{"formula": "Zn3Sn2Ge5P6", "sg": "I-43m", "xc": "r2SCAN+rVV10", "shear modulus G [GPa]": 48, "elastic modulus [GPa]": 120}
{"formula": "Ti2Mg2C", "sg": "P-3m1", "xc": "r²SCAN", "shear modulus G [GPa]": 52, "elastic modulus [GPa]": 129}
{"formula": "BiLiNa2O4", "sg": "P2/c", "xc": "r2SCAN+rVV10", "shear modulus G [GPa]": 49, "elastic modulus [GPa]": 121}
{"formula": "Nb3BaO6", "sg": "P6_322", "xc": "r²SCAN", "shear modulus G [GPa]": 66, "elastic modulus [GPa]": 169}
{"formula": "Sn5InCd5Ag12GdTe12Se12", "sg": "C2", "xc": "r2SCAN+rVV10", "shear modulus G [GPa]": 12, "elastic modulus [GPa]": 33}
{"formula": "V2CrO4", "sg": "P1", "xc": "r²SCAN", "shear modulus G [GPa]": 72, "elastic modulus [GPa]": 187}
{"formula": "LaNiIrAs2", "sg": "P4/nmm", "xc": "r²SCAN", "shear modulus G [GPa]": 73, "elastic modulus [GPa]": 188}
{"formula": "Ca3Mg3Te2O12", "sg": "Ia-3d", "xc": "r²SCAN", "shear modulus G [GPa]": 65, "elastic modulus [GPa]": 162}